Computed values

CaAuCuGe2 [I-4m2], (100) surface, 6.3 Å film by r2SCAN+SOC => WF 4.10 eV
HfPtPd₂, (100)-oriented film, ~10 Å thick ({110} of the parent tetragonal lattice), outermost Pd replaced by Ni by DFT (PBEsol) => WF 4.23 eV
(110) Nb₅S₂ surface [I4/mmm], 9.5 Å slab by DFT (PBEsol) => WF 4.17 eV
(110) Mg₄Pd₅Au surface [P4/mmm], 4.5 Å slab by r2SCAN+rVV10 => WF 4.23 eV